1. ScInBiO2 in I4mm: DFT-PBEsol (remark: doubtful: the cell and its end members may not have kept one structure) Sc2BiO2–In2BiO2 mixing energy (I4/mmm endmembers as reference) 6.699 meV atom⁻¹